| crystal | symmetry | functional | calculated band gap [eV] |
|---|---|---|---|
| C6H16F6N2OTi | P-1 | r2SCAN+rVV10 | 4.71 |